Simulation summary

r²SCAN+rVV10 with HSE06 band edges predicts that RbHoSe2(11-20) covered by lanthanum oxysulfide (0001), coincidence cell 4 (remark: 4f levels left out) has a valence offset (film less substrate) of -0.960 eV and a conduction offset (film less substrate) of 0.559 eV.
r²SCAN+rVV10 with HSE06 band edges predicts that silica(101) [P41212] covered by silicon(111) has a valence offset (film less substrate) of 4.17 eV and a conduction offset (film less substrate) of -2.27 eV. In experiments on the interface of SiO2 with Si, the conduction band offset is 3.15 eV (SiO2's edge is the higher, 298 K, internal photoemission). In experiments on the interface of SiO2 with Si (amorphous), the valence band offset is 4.9 eV (Si's edge is the higher, film, hole barrier from silicon into the oxide).
r²SCAN+rVV10 with HSE06 band edges predicts that Pm-3m SrTiO3(100) on F-43m AlAs(100), fit 2 has a valence offset (film less substrate) of -2.86 eV and a conduction offset (film less substrate) of -1.50 eV.
r²SCAN+rVV10 with HSE06 band edges gives Ag2ZnSiS4(010) covered by AlInN2(110) [wurtzite (10-10)] a valence offset (film less substrate) of -0.428 eV and a conduction offset (film less substrate) of -0.894 eV.
r²SCAN+rVV10 with HSE06 band edges gives Pnma Sb2Se3(100) on F-43m InP(110) a valence offset (film less substrate) of -0.672 eV and a conduction offset (film less substrate) of -0.713 eV.
r²SCAN+rVV10 with HSE06 band edges predicts that yttrium oxyfluoride (0001) covered by RbLuO2(10-14), coincidence cell 2 has a valence offset (film less substrate) of 1.17 eV and a conduction offset (film less substrate) of -0.322 eV.
r²SCAN+rVV10 with HSE06 band edges gives strontium fluoride (110) covered by Si2CN4(100) a valence offset (film less substrate) of 3.17 eV and a conduction offset (film less substrate) of -0.137 eV.
r²SCAN+rVV10 with HSE06 band edges gives SrCu2O2(100) covered by tungsten disulfide (0001) a valence offset (film less substrate) of -0.383 eV and a conduction offset (film less substrate) of -1.97 eV.
r²SCAN+rVV10 with HSE06 band edges predicts that C2/c Nb2O5(111) on R-3c TeO3(01-12) has a valence offset (film less substrate) of 0.889 eV and a conduction offset (film less substrate) of 1.85 eV.
r²SCAN+rVV10 with HSE06 band edges predicts that molybdenum diselenide (0001) covered by tin tungstate (010) has a valence offset (film less substrate) of -0.212 eV and a conduction offset (film less substrate) of 0.164 eV.
r²SCAN+rVV10 with HSE06 band edges predicts that trigonal lanthanum oxide (01-11) covered by lanthanum nitride (100) has a valence offset (film less substrate) of 2.88 eV and a conduction offset (film less substrate) of -1.75 eV.
r²SCAN+rVV10 with HSE06 band edges gives hexagonal molybdenum disulfide (0001) covered by tin monoxide (001) a valence offset (film less substrate) of 1.07 eV and a conduction offset (film less substrate) of -0.129 eV.
r²SCAN+rVV10 with HSE06 band edges predicts that Fm-3m RbCl(110) on P-3m1 CaZn2P2(10-11) has a valence offset (film less substrate) of -4.13 eV and a conduction offset (film less substrate) of 0.669 eV.
r²SCAN+rVV10 with HSE06 band edges predicts that lanthanum chromite (001) covered by rhombohedral lanthanum aluminate (10-14) has a valence offset (film less substrate) of -0.928 eV and a conduction offset (film less substrate) of -0.0916 eV.
r²SCAN+rVV10 with HSE06 band edges predicts that lanthanum nitride (100) covered by yttrium scandate (100) has a valence offset (film less substrate) of -3.02 eV and a conduction offset (film less substrate) of 2.64 eV.
r²SCAN+rVV10 with HSE06 band edges predicts that tin dioxide (110) covered by rhombohedral barium titanate (11-20), coincidence cell 3 has a valence offset (film less substrate) of 0.303 eV and a conduction offset (film less substrate) of 1.12 eV.
r²SCAN+rVV10 with HSE06 band edges gives calcium carbonate (0001) covered by Ba3Nb2O8(0001) a valence offset (film less substrate) of -0.266 eV and a conduction offset (film less substrate) of -1.21 eV.
r²SCAN+rVV10 with HSE06 band edges predicts that antimony telluride (0001) covered by arsenic trisulfide (010) has a valence offset (film less substrate) of -1.32 eV and a conduction offset (film less substrate) of 1.17 eV.
r²SCAN+rVV10 with HSE06 band edges predicts that rhombohedral alumina(0001) covered by cubic copper(I) iodide (110) has a valence offset (film less substrate) of 2.38 eV and a conduction offset (film less substrate) of -3.26 eV.
r²SCAN+rVV10 with HSE06 band edges predicts that magnesium iodide (0001) covered by RbNdS2(0001) (remark: 4f levels left out) has a valence offset (film less substrate) of 3.75 eV and a conduction offset (film less substrate) of 2.69 eV.
r²SCAN+rVV10 with HSE06 band edges predicts that potassium hydride (100) covered by silicon disulfide (010) has a valence offset (film less substrate) of -2.27 eV and a conduction offset (film less substrate) of -2.90 eV.
r²SCAN+rVV10 with HSE06 band edges gives Ag2BaSnSe4(001) covered by strontium telluride (100) a valence offset (film less substrate) of -0.238 eV and a conduction offset (film less substrate) of 1.09 eV.
r²SCAN+rVV10 with HSE06 band edges predicts that zinc gallate (100) covered by barium zirconate (100) has a valence offset (film less substrate) of 1.29 eV and a conduction offset (film less substrate) of 1.55 eV.
r²SCAN+rVV10 with HSE06 band edges predicts that zinc tin phosphide (110) covered by calcium hydride (011) has a valence offset (film less substrate) of -1.60 eV and a conduction offset (film less substrate) of 0.813 eV.